Simulation summary

[PBEsol] NbPI (space group P3m1): DOS within ~0.2 eV of EF = 1.018 states/eV per atom, mean Fermi speed = 2.964 10⁵ m/s
[PBEsol] Ta3Nb2C5 (space group R-3m), -1% biaxial strain in the (0001) plane: DOS within ~0.2 eV of EF = 0.328 states/eV per atom, strain energy per atom = 4.561 meV per atom, average of the two in-plane principal stresses (tension taken as positive) = -6.655 GPa
[vdW-DF-cx] VWN2 (space group Pmm2, #25): DOS within ~0.2 eV of EF = 0.484 states/eV per atom, mean Fermi speed = 3.968 10⁵ m/s
[PBE] Ni3Al4 (space group C2/m), +2% uniaxial strain along [010], other dimensions held: DOS within ~0.2 eV of EF = 0.507 states/eV per atom
[MS2] FeVB (space group P-62m, #189): DOS within ~0.2 eV of EF = 0.503 states/eV per atom, spin polarisation in the vicinity of the Fermi level = 63.56 %
[PBEsol] ruthenium monosilicide (space group Fm-3m, #225) (remark: doubtful): DOS within ~0.2 eV of EF = 0.277 states/eV per atom
[PBEsol] CsCl-type ZrCu, (111) in-plane biaxial strain of +1.5%: DOS within ~0.2 eV of EF = 1.372 states/eV per atom, mean Fermi speed = 2.998 10⁵ m/s, strain energy per atom = 4.779 meV per atom, average of the two in-plane principal stresses (tension taken as positive) = 2.833 GPa
[LDA] 1T-palladium ditelluride: DOS within ~0.2 eV of EF = 0.488 states/eV per atom, mean Fermi speed = 6.387 10⁵ m/s